Mn4GaGe in P-6m2, (0001) surface by DFT-r2SCAN → surface energy per unit area 1.34 J/m²
monoclinic MgLa2GeO6(20-1) in No. 9 by DFT-r2SCAN → surface energy per unit area 1.33 J/m²
Na7VO6 in P213, (110) surface by DFT-r2SCAN → surface energy per unit area 0.52 J/m²
pure-silica chabazite (SiO2), (10-11) face by r2SCAN+rVV10 → surface energy per unit area 1.04 J/m² [experiment: SiO2 (quartz, P3121): surface energy 0.41 J/m² ((10-11) face, 77 K)]
tetragonal WO3(102) in No. 130 by r2SCAN+rVV10 (remark: perhaps lowered by a distortion) → surface energy per unit area 0.65 J/m²
rhombohedral Th3Sb3As(01-12) in No. 161 by r2SCAN+rVV10 (remark: may be polar) → surface energy per unit area 1.19 J/m²
hexagonal AlMn2NbC2(10-11) in No. 194 by DFT-r2SCAN → surface energy per unit area 1.69 J/m²
CsSi in I41/acd, (110) surface by DFT-r2SCAN → surface energy per unit area 0.26 J/m²
cubic SnMn22B6(100) in No. 225 by DFT-r2SCAN → surface energy per unit area 2.13 J/m²
orthorhombic Al3Fe3Mn2(001) in No. 71 by DFT-r2SCAN → surface energy per unit area 1.90 J/m²
cubic SnNiPa(210) in No. 216 by DFT-r2SCAN → surface energy per unit area 1.58 J/m²
tetragonal ScAgBa2O4(102) in No. 123 by DFT-r2SCAN → surface energy per unit area 0.93 J/m²
BaCoO2 in C2, (11-2) surface by DFT-r2SCAN (remark: perhaps lowered by a distortion) → surface energy per unit area 0.83 J/m²
orthorhombic CuRhTa(110) in No. 44 by DFT-r2SCAN → surface energy per unit area 2.07 J/m²
tetragonal RuMnTc3V3(104) in No. 99 by r2SCAN+rVV10 → surface energy per unit area 3.25 J/m²
hexagonal Be5CaP4(10-10) in No. 186 by DFT-r2SCAN → surface energy per unit area 0.65 J/m²
hexagonal GaCo2Ge(10-12) in No. 187 by DFT-r2SCAN → surface energy per unit area 1.34 J/m²
rock-salt ScN in Fm-3m, (100) surface by DFT-r2SCAN → surface energy per unit area 1.36 J/m²
rhombohedral GaFe3TiHf(01-12) in No. 160 by DFT-r2SCAN → surface energy per unit area 2.38 J/m²
rhombohedral Co3Mn2Ge(01-15) in No. 166 by DFT-r2SCAN → surface energy per unit area 1.90 J/m²
La3Pt2Au3Bi in P-62m, (10-10) surface by DFT-PBEsol → surface energy per unit area 0.91 J/m²
NaScTe2 in R-3m, (10-11) surface by r2SCAN+rVV10 → surface energy per unit area 0.57 J/m²
tetragonal GaIrRh2Mn4(116) in No. 119 by DFT-r2SCAN → surface energy per unit area 1.86 J/m²
Fe2P-type Pd2Si(20-21) by DFT-r2SCAN → surface energy per unit area 1.52 J/m²